| compound | space group | theory | remark | formation energy [eV per atom] |
|---|---|---|---|---|
| Li2ZnSiS4 | Pmn21 | PET-OMat-S+D3(BJ) (machine-learned potential) | - | -1.1 |
| Ba₃Se₂Te | P-3m1, No. 164 | DFT (LDA) | - | -2.0 |
| AgCu | P6₃/mmc, No. 194 | BLYP | - | 0.2 |
| Ca₃TaN₃ | Cmcm, No. 63 | SCAN | doubtful: it includes the strain energy of another functional's geometry | -1.3 |
| Na₂HgSiS₂Se₂ | C2, No. 5 | DFT-PBEsol | - | -0.7 |
| YGa₃N₄ | Pmm2, No. 25 | DFT-r2SCAN | - | -0.8 |
| Sb₂Ga₂Al₃As₇ | R3m, No. 160 | r2SCAN+D3(BJ) | - | -0.2 |
| Sr₂Y₂AgAuSe₂Te₄ | Amm2, No. 38 | DFT-r2SCAN | - | -1.5 |
| MgAgSe₂O₆ | C2/m, No. 12 | DFT-HSE06 | - | -1.0 |
| CaCdOTe | P6₃mc, No. 186 | MACE-MPA-0+D3(BJ) (machine-learned potential) | - | -1.6 |
| CdMoN₂ | P6₃/mmc, No. 194 | DFT (LDA) | - | -0.4 |
| SrPd₂Zn | R-3m, No. 166 | DFT-HSE06 | - | -0.7 |
| Zr₃Al₃Si₂C₄ | P-3m1, No. 164 | PET-OMat-S (machine-learned potential) | - | -0.3 |
| In₄P₃Sb | Amm2, No. 38 | DFT-PBEsol | - | -0.1 |
| Sr4Rh4PbSi3 | I4mm | PET-MAD-S 1.6 (machine-learned potential) | doubtful: it relaxed to a cell whose proportions differ from the given one's by over 8% | -0.7 |
| SrPt4Ag | F-43m | SCAN | doubtful: it includes the strain energy of another functional's geometry | -0.6 |
| In₅Sb₃Te₃ | Pmm2, No. 25 | DFT-PBEsol | - | -0.1 |
| LaNb₂Al₄ | I4/mmm, No. 139 | WC | - | -0.4 |
| ZrPt2Se4Te2 | P3m1 | r2SCAN+rVV10+SOC | - | -0.7 |
| Na₂CuGaF₆ | C2/m, No. 12 | PBEsol+D3(BJ) | - | -2.3 |
| 2H-TaTe₂ | - | rVV10 | - | -0.2 |
| PtGe₂ | Pnnm, No. 58 | r2SCAN+rVV10 | - | -0.3 |
| NaLiBe₂As₂ | P-3m1, No. 164 | DFT-PBEsol | - | -0.4 |
| NbRu2In | Fm-3m | DFT-r2SCAN | - | -0.4 |